Calculated properties

## ordered Sr<sub>0.5</sub>Ca<sub>0.5</sub>UO<sub>4</sub> in C2/m, monoclinic
r²SCAN results
calculated energy gap: 2.39 eV

## BaLaZnFeO<sub>5</sub> in P4mm, tetragonal
HSE06 results
calculated E<sub>g</sub> (direct): 2.17 eV
density ρ: 6.44 g/cm^3
decomposition energy ΔE<sub>d</sub> (compound minus competing phases): 33 meV per atom

## Cu2HgZn3Al2Te8 in C2
r²SCAN results
net magnetic moment μ: 0.00 μB/atom

## BeHgTe2 in Pna21, no. 33
r2SCAN+rVV10 results
density ρ: 6.97 g/cm^3
cohesive energy: 2.71 eV per atom

## AgCu<sub>2</sub>TaTe<sub>2</sub>S<sub>2</sub> in I-4m2, tetragonal
r²SCAN results
B<sub>0</sub>: 33 GPa

## YAl<sub>3</sub>C<sub>3</sub> in P6<sub>3</sub>/mmc, hexagonal, (0001) slab
r2SCAN+rVV10 results
remark: may be polar
γ<sub>surf</sub>: 2.14 J/m2

## K<sub>2</sub>YScSe<sub>4</sub> in P2/m, monoclinic
HSE06 results
calculated E<sub>g</sub> (direct): 2.51 eV
calculated E<sub>g</sub>^SOC: 2.36 eV
density ρ: 3.96 g/cm^3
decomposition energy ΔE<sub>d</sub> (compound minus competing phases): 10 meV per atom

## Bi2Mg8O11 in C2
r2SCAN+U results
shear modulus: 71 GPa
elastic modulus (E): 170 GPa

## SrPtO<sub>3</sub> in Pbca, orthorhombic
r²SCAN results
net magnetic moment μ: 0.00 μB/atom

## AlCrO<sub>3</sub> in P6<sub>3</sub>/mmc, hexagonal
HSE06 results
remark: the magnetic order is undecided
net magnetic moment μ: 0.00 μB/atom

## Mg<sub>3</sub>VS<sub>4</sub> in P-3m1, trigonal
r2SCAN+rVV10 results
remark: the magnetic order is undecided
net magnetic moment μ: 0.12 μB/atom

## MgFeAl<sub>2</sub>Cr<sub>2</sub>O<sub>8</sub> in Imm2, orthorhombic
r²SCAN results
density ρ: 4.36 g/cm^3
decomposition energy ΔE<sub>d</sub> (compound minus competing phases): 18 meV per atom
cohesive energy: 5.78 eV per atom

## anti-K2NiF4-type Ba<sub>4</sub>As<sub>2</sub>O
HSEsol results
calculated E<sub>g</sub> (direct): 1.14 eV
calculated E<sub>g</sub>^SOC: 1.04 eV
density ρ: 5.34 g/cm^3
decomposition energy ΔE<sub>d</sub> (compound minus competing phases): -16 meV per atom

## Zr2Ir6B in Fm-3m
r²SCAN results
density ρ: 17.01 g/cm^3
decomposition energy ΔE<sub>d</sub> (compound minus competing phases): -130 meV per atom
cohesive energy: 7.57 eV per atom
density of states at the Fermi level: 0.36 per eV per atom

## La<sub>7</sub>Cu<sub>16</sub>TaO<sub>32</sub> in P2, monoclinic
r2SCAN+U results
density ρ: 6.78 g/cm^3
decomposition energy ΔE<sub>d</sub> (compound minus competing phases): 38 meV per atom
density of states at the Fermi level: 0.12 per eV per atom

## ordered Mg<sub>0.5</sub>Hg<sub>0.5</sub>Se<sub>0.5</sub>S<sub>0.5</sub> in R3m, rhombohedral
r²SCAN results
shear modulus: 16 GPa
elastic modulus (E): 44 GPa

## MgHf<sub>4</sub>Nb<sub>6</sub>Sn<sub>4</sub>C<sub>8</sub> in R-3m, rhombohedral
r²SCAN results
E<sub>form</sub>: -0.64 eV per atom

## Rb<sub>3</sub>MgAu<sub>10</sub> in P2/m, monoclinic
r²SCAN results
density ρ: 11.12 g/cm^3
cohesive energy: 3.00 eV per atom
density of states at the Fermi level: 0.24 per eV per atom

## Se<sub>2</sub>S in C2, monoclinic, (1 0 0) slab
r2SCAN+rVV10 results
γ<sub>surf</sub>: 0.18 J/m2

## Sc<sub>4</sub>Ir<sub>3</sub>Hg<sub>2</sub> in Cmmm, orthorhombic
r²SCAN results
density ρ: 11.43 g/cm^3
decomposition energy ΔE<sub>d</sub> (compound minus competing phases): 18 meV per atom
cohesive energy: 5.12 eV per atom
density of states at the Fermi level: 0.35 per eV per atom

## Co2V2O7 in P21/c
r2SCAN+U results
B<sub>0</sub>: 109 GPa

## Zr3AsN3 in C2/m
r²SCAN results
net magnetic moment μ: 0.00 μB/atom

## TiGeF6 in P213
r²SCAN results
volume per atom: 16.6 Å³/atom

## BaGeSi<sub>3</sub>O<sub>9</sub> in P-6c2, hexagonal, nitrogen dopant on an oxygen site
the study of a defect (r2SCAN, along one configuration coordinate) results
defect electron-phonon coupling strength (Huang-Rhys S): 16.4